First-principles data

ordered InSe<sub>0.5</sub>S<sub>0.5</sub> in P4/mmm by DFT (r2SCAN) -> volumetric mass density 5.921 g/cm³, mean NN distance 2.856 Å, average distance d<sub>avg</sub> from Se to the 6 nearest atoms 2.880 Å, average distance d<sub>avg</sub> from S to the 6 nearest atoms 2.880 Å
LaScTa2O8 in I-4, No. 82 by DFT (PBE) -> volumetric mass density 7.290 g/cm³, mean NN distance 1.973 Å, lattice constant a 5.257 Å, unit-cell edge length c 11.11 Å, average distance d<sub>avg</sub> from Ta to the 4 nearest atoms 1.894 Å
Na2Cd3Se3S in R3m by DFT (PBEsol) -> volumetric mass density 4.482 g/cm³, mean NN distance 2.632 Å, lattice constant a 8.733 Å, unit-cell edge length c 10.97 Å, average distance d<sub>avg</sub> from S to the 5 nearest atoms 2.610 Å, average distance d<sub>avg</sub> from Se to the 5 nearest atoms 2.721 Å
K2PbO3 in Cmcm by DFT (PBEsol) -> volumetric mass density 4.974 g/cm³, mean NN distance 2.253 Å, lattice constant a 10.45 Å, unit-cell parameter b 7.117 Å, unit-cell edge length c 5.989 Å, average distance d<sub>avg</sub> from K to the 5 nearest atoms 2.791 Å
Pb<sub>3</sub>ZrSn<sub>2</sub>O<sub>9</sub> in Amm2 by DFT (r2SCAN) -> volumetric mass density 8.575 g/cm³, mean NN distance 2.108 Å, lattice constant a 4.117 Å, unit-cell parameter b 17.46 Å, unit-cell edge length c 5.897 Å, average distance d<sub>avg</sub> from Sn to the 5 nearest atoms 2.053 Å
Ti<sub>2</sub>TaNbO<sub>8</sub> in Immm by DFT (PBE) -> volumetric mass density 6.034 g/cm³, mean NN distance 2.010 Å, lattice constant a 6.032 Å, unit-cell parameter b 6.672 Å, unit-cell edge length c 6.804 Å, average distance d<sub>avg</sub> from Nb to the 6 nearest atoms 2.042 Å
ordered Ba<sub>0.5</sub>Ca<sub>0.5</sub>Ga<sub>4</sub> in Cmmm by DFT (PBE) -> volumetric mass density 5.497 g/cm³, mean NN distance 2.780 Å, lattice constant a 6.377 Å, unit-cell parameter b 10.88 Å, unit-cell edge length c 6.403 Å, average distance d<sub>avg</sub> from Ga to the 4 nearest atoms 2.663 Å
Sr<sub>4</sub>Au<sub>4</sub>AsPBi<sub>2</sub> in Imm2 by DFT (PBEsol) -> volumetric mass density 8.720 g/cm³, mean NN distance 2.858 Å, lattice constant a 4.618 Å, unit-cell parameter b 17.06 Å, unit-cell edge length c 8.035 Å, average distance d<sub>avg</sub> from As to the 3 nearest atoms 2.749 Å
Al<sub>3</sub>Co in Pm-3m by DFT (PBEsol) -> volumetric mass density 4.361 g/cm³, mean NN distance 2.660 Å, lattice constant a 3.762 Å, average distance d<sub>avg</sub> from Al to the 12 nearest atoms 2.660 Å, average distance d<sub>avg</sub> from Co to the 12 nearest atoms 2.660 Å
In<sub>4</sub>GaAlAsP<sub>5</sub> in Cm by DFT (PBE) -> volumetric mass density 4.361 g/cm³, mean NN distance 2.498 Å, lattice constant a 18.04 Å, unit-cell parameter b 4.132 Å, unit-cell edge length c 8.246 Å, β (conventional cell) 103.2 degrees
ordered Si<sub>0.5</sub>Ge<sub>0.5</sub>O<sub>2</sub> in C222<sub>1</sub> by DFT (PBEsol) -> volumetric mass density 3.151 g/cm³, mean NN distance 1.660 Å, lattice constant a 7.042 Å, unit-cell parameter b 7.047 Å, unit-cell edge length c 6.996 Å, average distance d<sub>avg</sub> from Si to the 4 nearest atoms 1.641 Å
ordered InSb<sub>0.75</sub>As<sub>0.25</sub> in P-43m by DFT (PBE) -> volumetric mass density 5.432 g/cm³, mean NN distance 2.769 Å, lattice constant a 6.503 Å, average distance d<sub>avg</sub> from As to the 4 nearest atoms 2.722 Å, average distance d<sub>avg</sub> from Sb to the 4 nearest atoms 2.848 Å